Calculations on the reaction Ti(N(CH3)2)2Cl2* → Ti(N(CH3)2)Cl2* + N(CH3)2* on Si/Ti-terminated C54-TiSi2(131) (axes a < b < c) with harmonic transition-state theory on optB88-vdW//rev-vdW-DF2 (remark: the same calculation in rev-vdW-DF2 missed its lab check on barriers; it probably has a faster way to split) yield a log₁₀ of the forward rate constant kf (s⁻¹) at 200 °C of 8.0, a log₁₀ of the forward rate constant kf (s⁻¹) at 300 °C of 8.8, a log₁₀ of the forward rate constant kf (s⁻¹) at 400 °C of 9.4, a lg(k_rev/s⁻¹) at 300 °C, site-normalised, unit coverages of -1.8 and a log10 of the reactive sticking coefficient at 300 °C of 0.0. Calculations on SnSSe(S-Sn-Se)/ZrS₂ in AbC CbA stacking, SnSSe on top and its atoms listed from the bottom (stacking written from the bottom layer up, anion sites capitalized, lattice mismatch fully accommodated by strain) with optB86b-vdW (remark: not checked against measurements; sensitive to the choice of valence shells) yield a stacking energy ΔE_stack relative to the AbC AcB registry of 76.40 meV per unit cell and an interlayer distance between facing atomic planes of 3.541 Å. With RPBE, we obtain for S diffusion along the coincidence interface of Cu(001) with TiN(001) (13:9 coincidence cell, rotation angle 33.7°, TiN strained by 1.5% and 1.5%) (remark: the same calculation in r2SCAN missed its lab check; an idealized interface) a S_Cu–V_Cu pair migration barrier along [110] of 0.73 eV, a S_Cu–V_Cu pair migration barrier along [-110] of 0.73 eV, a S interstitial(cy) migration barrier along [110] of 1.04 eV and a S interstitial(cy) migration barrier along [-110] of 1.04 eV. With r2SCAN on HSE06 geometries, we obtain for Ir in an interstitial position (Irᵢ) in beta-Si₃N₄ (charge +2, spin 1/2, about Ci symmetry, nucleus: Si with 4 N at 1.71 to 1.76 Å, 3.51 Å from the atom with the most spin, mean of 2 alike) (remark: the isotropic part lacks core polarization) a ²⁹Si a_iso of 4.40 MHz and a silicon-29 dipolar hyperfine coupling constant (A∥ − A_iso)/2 of -0.46 MHz. Calculations on gaseous LiBr (name: lithium bromide) with G0W0@ωB97X-D3(BJ)//ωB97X-D3(BJ) (remark: not checked against measurements) yield a binding energy of occupied level 2, counted from the highest, with levels of like energy grouped of 10.0 eV and a binding energy of occupied level 3, counted from the highest, with levels of like energy grouped of 22.0 eV. Calculations on a Mn dopant on a B site (MnB) in zinc-blende BN (charge 0, spin 2, about D2d symmetry, nucleus: N with 3 B at 1.50 to 1.54 Å and 1 Mn at 1.81 Å, 1.81 Å from the atom with the most spin, mean of 4 alike) with HSE06 hybrid DFT (remark: the ground state is unsure) yield an isotropic hyperfine parameter A_iso of ¹⁴N of -0.54 MHz, a nitrogen-14 anisotropic hyperfine parameter (A∥ − a)/2 of 0.78 MHz, a ¹⁴N nuclear quadrupole coupling constant of -1.68 MHz, an asymmetry parameter η of 0.07, a Voronoi atomic spin population ρ of 0.054 electrons and a PAW-sphere p spin population of the atom of 0.013 electrons. Calculations on the second transition state in the aqueous cleavage of the Si-O bond of Si(OSiH3)(CH3)2-OSiH3 (a cluster model of a low-k organosilicate) by HF with H3PO4 (3 further explicit waters, etchant at 1 mol/L, its parts already together, associative path; at this point: Si-O breaks and H transfer) with ωB97M-V/SMD//B3LYP-D4 yield a bond order (Wiberg) of the Si–O linkage to the departing fragment of 0.41, an intrinsic atomic orbital (IAO) charge on the Si center of 1.66 e and a q_IAO(leaving O) of -0.94 e. Calculations on an O atom (bonded to 1 Ga and 3 Zn; 2.95 Å from the defect) at an O vacancy holding two H (charge 0; as two H on metals; the missing O was bonded to 2 Ga and 1 Zn; nearest metals Ga at 1.8 Å, Ga at 2.1 Å, Zn at 2.1 Å, Ga at 3.5 Å and Zn at 3.7 Å) in gallium zinc oxide (amorphous, 1 Ga per 1 Zn) with r2SCAN meta-GGA (remark: such values missed their lab check; a learned potential made the glass) yield a ¹⁷O C_Q of 3.31 MHz and an electric field gradient asymmetry parameter of 0.40. With r2SCAN with HSE06 band edges, we obtain for an Ir dopant on a Ti site (IrTi) in rhombohedral BaTiO₃ (remark: spin-orbit coupling matters here, and is left out; less sure for a partly filled d or f shell; a charge may not be stable; the host's gap is unsure) a trap level Et − Ev (3+/4+) of 0.47 eV, a trap depth Ec − Et (3+/4+) of 3.49 eV, a trap level Et − Ev (+/2+) of 1.75 eV, a trap depth Ec − Et (+/2+) of 2.21 eV, a trap level Et − Ev (0/+) of 1.93 eV and a trap depth Ec − Et (0/+) of 2.03 eV. With HSE06 hybrid DFT, we obtain for a complex of a Ca dopant on an Al site and a F dopant on an O site (CaAl–FO) in sapphire (Al₂O₃) (charge +1, spin 1/2, about C1 symmetry, nucleus: Al with 6 O at 1.80 to 2.17 Å, 2.17 Å from the atom with the most spin) (remark: the isotropic part lacks core polarization) an a_iso(²⁷Al) of -23.4 MHz and a ²⁷Al dipolar hyperfine coupling b (A∥ = a_iso + 2b) of 0.47 MHz. With PBEsol on HSE06 geometries, we obtain for a complex of an Al dopant on a Ti site and H in an interstitial position (Al_Ti–Hᵢ) in rutile TiO₂ (P4₂/mnm, #136) (charge -1, spin 1/2, about C1 symmetry, nucleus: O with 3 Ti at 1.87 to 2.03 Å, 2.03 Å from the atom with the most spin, the lower in isotropic coupling's size of 2 such) an a_iso(¹⁷O) of 3.72 MHz, a uniaxial hyperfine constant b of the oxygen-17 nucleus (A∥ = a + 2b) of -1.75 MHz and a Voronoi atomic spin population ρ of 0.010 electrons. With binary-encounter-Bethe (BEB) theory on G0W0 levels//ωB97X-D3(BJ), we obtain for gaseous SiH2(py) (name: dihydrido(pyridine)silicon) (remark: this method missed its lab check) a maximum total electron-impact ionization cross section of 18.3 Å².